First-principles data

1. TiVO4 (#109): r2SCAN meta-GGA (remark: doubtful: it includes the strain energy of another functional's geometry) energy per atom referenced to the Pmn21 atomic arrangement -0.610 meV per atom
2. GaAlAs2 (#8), ordered variant in P3m1: GFN1-xTB (tight binding) energy per atom referenced to the Pmn21 atomic arrangement 1.089 meV per atom
3. SnSiO4 (#12): HSE06 hybrid DFT (remark: doubtful: it includes the strain energy of another functional's geometry) energy per atom referenced to the Pmn21 atomic arrangement -6.411 meV per atom
4. SnGeS2 (#9): PET-OMat-S (machine-learned potential) (remark: doubtful: it includes the strain energy of another functional's geometry) energy per atom referenced to the Pmn21 atomic arrangement -8.647 meV per atom
5. InGaAs2 (Aem2): HSE06 hybrid DFT (remark: doubtful: it includes the strain energy of another functional's geometry) energy per atom referenced to the Pmn21 atomic arrangement -3.838 meV per atom
6. Ga3PAs2 (#25): GFN1-xTB (tight binding) energy per atom referenced to the Pmn21 atomic arrangement -3.031 meV per atom
7. HfTiO4 (#51), ordered, space group Pmma, 0% unlike pairs: DFT (PBEsol) energy per atom referenced to the Pmn21 atomic arrangement -4.339 meV per atom
8. Cu3PS4 (#7): WC (remark: doubtful: it includes the strain energy of another functional's geometry) energy per atom referenced to the Pmn21 atomic arrangement 133.6 meV per atom
9. In2TeS (P2/m): DFT-LDA (remark: doubtful: it includes the strain energy of another functional's geometry) energy per atom referenced to the Pmn21 atomic arrangement -0.272 meV per atom